[B3LYP-D4/C-PCM] first intermediate in the aqueous cleavage of the Si-P bond of SiH2(OH)-PH2 (a cluster model of phosphorus-doped silicon) by OH⁻, 3 further explicit waters, etchant at 1 mol/L, associative path; at this point: adduct: Si–P(leaving group) distance = 2.477 Å
[B3LYP-D4/C-PCM] intermediate in the aqueous cleavage of the Si-P bond of SiH2(OH)-PH2 (a cluster model of phosphorus-doped silicon) by water, 3 further explicit waters, in pure water, associative path; at this point: adduct: Si–P(leaving group) distance = 2.309 Å